{"formula": "KNaCdO₂", "sg": "C2/m, No. 12", "xc": "r2SCAN meta-GGA", "net magnetic moment [μB per atom]": 0.00}